* Si0.5Ge0.5(100)-(2×1), with one H on each dimer atom, reaction Si3H8 → SiH(SiH3)2* + H* (opening one of the surface's Si-Ge bonds), 1.22 nm² cell, gas at 10 Pa: transition-state theory on optB88-vdW//r²SCAN+rVV10 (remark: r2SCAN+rVV10 missed its lab check on sticking probabilities; one random arrangement of the alloy; with estimated vibrations) log10 of the surface reaction rate constant relative to the adsorbed state, k in s⁻¹, T = 250 °C -4.7
* clean (110) facet of W, reaction Mo(C6H6)2 → C12H11Mo* + H* (by C-H scission) at a full inhibitor layer of acetylacetone (enol) (bound by Hacac → C5H7O2* + ½ H2; 2.7 per nm²), 1.48 nm² cell, gas at 10 Pa: transition-state theory on rev-vdW-DF2//r²SCAN+rVV10 (remark: not checked against measurements; an unconfirmed saddle; the top may be a constrained point on the way into the layer; with estimated vibrations) log10 of the surface reaction rate constant relative to the adsorbed state, k in s⁻¹, T = 250 °C -15.8
* clean (111) facet of Rh, reaction MoO2Cl2 → MoO2Cl* + Cl* at a full inhibitor layer of aniline (bound by aniline → C6H6N* + ½ H2; 3.0 per nm²), 0.99 nm² cell, gas at 10 Pa: transition-state theory on optB88-vdW//r²SCAN+rVV10 (remark: not checked against measurements; its electronic state is in doubt; r2SCAN+rVV10's magnetism here may be an artefact; with estimated vibrations) log10 of the surface reaction rate constant relative to the adsorbed state, k in s⁻¹, T = 400 °C 6.9
* amorphous SiO2 with 4.1 OH per nm², reaction O-H* + HfCl4 → O-HfCl3* + HCl at a full inhibitor layer of phenylphosphonic acid (bound by PhPO3H2 + OH* → PC6H6O3* + H2O; 3.4 per nm²), less one molecule per cell,, 1.45 nm² cell, gas at 10 Pa: transition-state theory on HSE06-D3(BJ)//r²SCAN+rVV10 (remark: not checked against measurements; one patch of a glass that a learned potential made; the slab has a lower form; with estimated vibrations) log10 of the surface reaction rate constant relative to the adsorbed state, k in s⁻¹, T = 250 °C -3.0
* bare TiN(100) surface, reaction [C4H9S]* + ZrCl4 → Cl* + [C4H9S]ZrCl3 at a full inhibitor layer of butanethiol (bound by BuSH → C4H9S* + ½ H2; 5.6 per nm²), 1.78 nm² cell, gas at 10 Pa: transition-state theory on rev-vdW-DF2//r²SCAN+rVV10 (remark: not checked against measurements; from a constrained structure, not a true saddle; the reference layer relaxed to a lower form; the top may be a constrained point on the way into the layer; with estimated vibrations) log10 of the surface reaction rate constant relative to the adsorbed state, k in s⁻¹, T = 250 °C -16.6, log10 of the reaction probability at 250 °C -31.3
* bare Mo(110), reaction MoCl5 → MoCl4* + Cl* at a full inhibitor layer of (dimethylamino)dimethyl(3,3,3-trifluoropropyl)silane (bound by SiMe2(C2H4CF3)(NMe2) → SiC7H15NF3* + ½ H2; 2.0 per nm²), 1.54 nm² cell, gas at 10 Pa: transition-state theory on rev-vdW-DF2//r²SCAN+rVV10 (remark: not checked against measurements; from a constrained structure, not a true saddle; the adsorbed precursor is ionized, so this holds only at about one per cell; the top may be a constrained point on the way into the layer; with estimated vibrations) log10 of the surface reaction rate constant relative to the adsorbed state, k in s⁻¹, T = 400 °C 4.7
* Ru(0001) surface with a full monolayer of hydrogen adsorbed at fcc sites, reaction MoOCl4 → MoCl4* + O*, 1.01 nm² cell, gas at 10 Pa: transition-state theory on rev-vdW-DF2//r²SCAN+rVV10 (remark: this method missed its lab check on sticking probabilities; another reaction may be faster; crowded by its periodic images; the adsorbed molecule is an ion; with estimated vibrations) log10 of the surface reaction rate constant relative to the adsorbed state, k in s⁻¹, T = 250 °C -4.0
* bare (010) surface plane of NiSi (Pnma indexing, shortest cell edge along b), reaction Hf(NMe2)4 → Hf(NMe2)3* + NMe2* (Hf(NMe2)4 = tetrakis(dimethylamido)hafnium) at a full inhibitor layer of aniline (bound by aniline → C6H6N* + H*; 2.7 per nm²), less one molecule per cell,, 1.13 nm² cell, gas at 10 Pa: transition-state theory on optB88-vdW//r²SCAN+rVV10 (remark: not checked against measurements; an unconfirmed saddle; the slab has a lower form; with estimated vibrations) log10 of the surface reaction rate constant relative to the adsorbed state, k in s⁻¹, T = 250 °C 0.0
* amorphous InGaZnO4 with 6.9 OH per nm², reaction Hf(MeCp)2Me(OMe) → Hf(MeCp)2(OMe)* + Me* (with one of the surface's OH pulled off it and onto the Hf in the product's settled form, so that the unit has no bond to the surface; Hf(MeCp)2Me(OMe) = methoxo(methyl)bis(methylcyclopentadienyl)hafnium), 1.16 nm² cell, gas at 10 Pa: transition-state theory on optB88-vdW//r²SCAN+rVV10 (remark: r2SCAN+rVV10 missed its lab check on sticking probabilities; one patch of a glass that a learned potential made; the slab has a lower form; with estimated vibrations) log10 of the surface reaction rate constant relative to the adsorbed state, k in s⁻¹, T = 250 °C 6.9
* disordered RuO2 layer on Ru(0001), with 3.8 OH per nm² (a model of ruthenium's native oxide), reaction Hf(NMe2)4 → C8H23HfN4* + H* (by C-H scission; Hf(NMe2)4 = tetrakis(dimethylamido)hafnium) at a full inhibitor layer of butanethiol (bound by BuSH + OH* → C4H9S* + H2O; 3.8 per nm²), 1.57 nm² cell, gas at 10 Pa: transition-state theory on optB88-vdW//r²SCAN+rVV10 (remark: not checked against measurements; an unconfirmed saddle; its electronic state is in doubt; one patch of a glass that a learned potential made; with estimated vibrations) log10 of the surface reaction rate constant relative to the adsorbed state, k in s⁻¹, T = 250 °C -3.3
* amorphous MoO₃ with 4.1 OH/nm² (model of the native oxide on Mo), reaction Hf(MeCp)2Me2 → C14H19Hf* + H* (by C-H scission; Hf(MeCp)2Me2 = dimethylbis(methylcyclopentadienyl)hafnium), 1.46 nm² cell, gas at 10 Pa: transition-state theory on HSE06-D3(BJ)//r²SCAN+rVV10 (remark: r2SCAN+rVV10 missed its lab check on sticking probabilities; a higher saddle may lie on the way; an unconfirmed saddle; an upper limit; one patch of a glass that a learned potential made; with estimated vibrations) log10 of the surface reaction rate constant relative to the adsorbed state, k in s⁻¹, T = 250 °C -1.8
* β-Si₃N₄(0001) with 6.0 × 10¹⁴ cm⁻² OH and 6.0 × 10¹⁴ cm⁻² NH, reaction N-H* + Mo(PhEt)2 → N-Mo(PhEt)(PhEt·H)* (Mo(PhEt)2 = bis(ethylbenzene)molybdenum), 1.50 nm² cell, gas at 10 Pa: transition-state theory on optB88-vdW//r²SCAN+rVV10 (remark: r2SCAN+rVV10 missed its lab check on sticking probabilities; a lower path may exist; a structure isn't fully relaxed; its electronic state is in doubt; the slab has a lower form; with estimated vibrations) log10 of the surface reaction rate constant relative to the adsorbed state, k in s⁻¹, T = 250 °C -33.0
* clean (111) facet of Cu, reaction [C6H6N]* + NiCp2 → C5H5* + [C6H6N]Ni(C5H5) (NiCp2 = bis(cyclopentadienyl)nickel) at a full inhibitor layer of aniline (bound by aniline → C6H6N* + ½ H2; 5.4 per nm²), less one molecule per cell,, 1.48 nm² cell, gas at 10 Pa: transition-state theory on optB88-vdW//r²SCAN+rVV10 (remark: not checked against measurements; a higher saddle may lie on the way; a lower path may exist; an inhibitor lifts off the surface, over an unknown barrier; from a constrained structure, not a true saddle; with estimated vibrations) log10 of the surface reaction rate constant relative to the adsorbed state, k in s⁻¹, T = 250 °C -18.0
* a-HfO₂ (F coverage: 6.7 nm⁻²), reaction [C2H6N]* + MoO2Cl2 → Cl* + [C2H6N]MoO2Cl at a full inhibitor layer of (dimethylamino)trimethylsilane (bound by SiMe3(NMe2) + F* → C2H6N* + SiC3H9F; 2.5 per nm²), less one molecule per cell,, 1.19 nm² cell, gas at 10 Pa: transition-state theory on rev-vdW-DF2//r²SCAN+rVV10 (remark: not checked against measurements; one patch of a glass that a learned potential made; the slab has a lower form; with estimated vibrations) log10 of the surface reaction rate constant relative to the adsorbed state, k in s⁻¹, T = 400 °C -3.0
* amorphous WO₃ with an OH density of 4.1 nm⁻², as a model of native W oxide, reaction O-[C6H11]* + MoCl5 → O-MoCl4* + [C6H11]Cl at a full inhibitor layer of 3-hexyne (bound by hexyne + H* → C6H11*; 2.7 per nm²), less one molecule per cell,, 1.46 nm² cell, gas at 10 Pa: transition-state theory on optB88-vdW//r²SCAN+rVV10 (remark: not checked against measurements; a higher saddle may lie on the way; from a constrained structure, not a true saddle; may be too low, as electrons probably enter the slab's coarsely sampled conduction band; one patch of a glass that a learned potential made; with estimated vibrations) log10 of the surface reaction rate constant relative to the adsorbed state, k in s⁻¹, T = 400 °C -10.8
* bare Pt(111), reaction Hf(OiPr)4 → Hf(OiPr)3* + OiPr* (Hf(OiPr)4 = tetraisopropoxohafnium), 1.67 nm² cell, gas at 10 Pa: transition-state theory on optB88-vdW//r²SCAN+rVV10 (remark: r2SCAN+rVV10 missed its lab check on sticking probabilities; its electronic state is in doubt; the saddle may be that of another motion; with estimated vibrations) log10 of the surface reaction rate constant relative to the adsorbed state, k in s⁻¹, T = 250 °C 7.2
* a-Si₂N₂O (NH₂: 1.7 nm⁻², OH: 3.4 nm⁻², NH: 3.4 nm⁻²), reaction O-[C3H9Si]* + Hf(NMe2)4 → O-Hf(NMe2)3* + [C3H9Si]NMe2 (Hf(NMe2)4 = tetrakis(dimethylamido)hafnium) at a full inhibitor layer of (dimethylamino)trimethylsilane (bound by SiMe3(NMe2) + H* → SiC3H9* + C2H7N; 2.5 per nm²), less one molecule per cell,, 1.18 nm² cell, gas at 10 Pa: transition-state theory on optB88-vdW//r²SCAN+rVV10 (remark: not checked against measurements; from a constrained structure, not a true saddle; its edge-sharing tetrahedra may be unusually reactive; one patch of a glass that a learned potential made; the slab has a lower form; with estimated vibrations) log10 of the surface reaction rate constant relative to the adsorbed state, k in s⁻¹, T = 250 °C -16.4
* hydroxylated monoclinic ZrO₂ (1̄11) surface with a bridging OH density of 4.5 nm⁻², reaction O-H* + MoCl5 → O-MoCl4* + HCl at a full inhibitor layer of butanal (bound by butanal + H* → C4H9O*; 3.0 per nm²), less one molecule per cell,, 1.33 nm² cell, gas at 10 Pa: transition-state theory on HSE06-D3(BJ)//r²SCAN+rVV10 (remark: not checked against measurements; with estimated vibrations) log10 of the surface reaction rate constant relative to the adsorbed state, k in s⁻¹, T = 400 °C 9.0
* bare Co(0001), reaction [C6H17N2Si]* + Ru(EtCp)2 → EtCp* + [C6H17N2Si]Ru(EtCp)* (Ru(EtCp)2 = bis(ethylcyclopentadienyl)ruthenium) at a full inhibitor layer of bis(dimethylamino)dimethylsilane (bound by SiMe2(NMe2)2 → SiC6H17N2* + ½ H2; 0.7 per nm²), 1.47 nm² cell, gas at 10 Pa: transition-state theory on rev-vdW-DF2//r²SCAN+rVV10 (remark: not checked against measurements; from a constrained structure, not a true saddle; with estimated vibrations) log10 of the surface reaction rate constant relative to the adsorbed state, k in s⁻¹, T = 250 °C -7.9
* wurtzite-structure (B4) CoO(0001) with 5.7 bridging OH per nm², standing in for the native oxide of cobalt, reaction Ru(tmm)(CO)3 → Ru(tmm)(CO)2* + CO (Ru(tmm)(CO)3 = tricarbonyl(trimethylenemethane)ruthenium) at a full inhibitor layer of ethanol (bound by EtOH + OH* → C2H5O* + H2O; 5.7 per nm²), less one molecule per cell,, 1.40 nm² cell, gas at 10 Pa: transition-state theory on optB88-vdW//r²SCAN+rVV10 (remark: not checked against measurements; from a constrained structure, not a true saddle; this method nearly closes the oxide's gap; with estimated vibrations) log10 of the surface reaction rate constant relative to the adsorbed state, k in s⁻¹, T = 250 °C -10.1
* Cu2O(100) with 5.6 bridging OH per nm² (a model of copper's native oxide), carrying the product of O-H* + Ru(EtCp)(NC4H4) → O-Ru(EtCp)* + pyrrole, reaction Ru(EtCp)* + H2 → RuH(EtCp)* + H* (with that H on an atom that held the fragment), 1.43 nm² cell, gas at 10 Pa: transition-state theory on HSE06-D3(BJ)//r²SCAN+rVV10 (remark: not checked against measurements; a lower path may exist; the precursor's own reaction is doubtful; with estimated vibrations) log10 of the surface reaction rate constant relative to the adsorbed state, k in s⁻¹, T = 250 °C 4.0
* clean C54-TiSi₂(001) surface, reaction Hf(MeCp)2Me(OMe) → Hf(MeCp)2(OMe)* + Me* (Hf(MeCp)2Me(OMe) = methoxo(methyl)bis(methylcyclopentadienyl)hafnium), 1.57 nm² cell, gas at 10 Pa: transition-state theory on rev-vdW-DF2//r²SCAN+rVV10 (remark: this method missed its lab check on sticking probabilities; a lower, reacted state exists; the saddle may be that of another motion; the slab has a lower form; with estimated vibrations) log10 of the surface reaction rate constant relative to the adsorbed state, k in s⁻¹, T = 250 °C 9.8
* H-terminated Si(110) (one H per top-layer Si atom), reaction Si-H* + Hf(MeCp)2Me(OMe) → Si-Hf(MeCp)2Me* + MeOH (Hf(MeCp)2Me(OMe) = methoxo(methyl)bis(methylcyclopentadienyl)hafnium), 1.25 nm² cell, gas at 10 Pa: transition-state theory on ωB97M-V//r²SCAN+rVV10 (remark: r2SCAN+rVV10 missed its lab check on sticking probabilities; a lower path may exist; the saddle may be that of another motion; with estimated vibrations) log10 of the surface reaction rate constant relative to the adsorbed state, k in s⁻¹, T = 250 °C -10.0
* amorphous Al₂O₃ surface with an OH density of 7.2 nm⁻², reaction C6H15Si* + H2 → C6H16Si + H* at a full inhibitor layer of butyl(dimethylamino)dimethylsilane (bound by SiMe2(nBu)(NMe2) + H* → SiC6H15* + C2H7N; 2.7 per nm²), 1.11 nm² cell, gas at 10 Pa: transition-state theory on HSE06-D3(BJ)//r²SCAN+rVV10 (remark: r2SCAN+rVV10 missed its lab check on layers' densities and losses; one patch of a glass that a learned potential made; the slab has a lower form; with estimated vibrations) log10 of the surface reaction rate constant relative to the adsorbed state, k in s⁻¹, T = 250 °C -10.0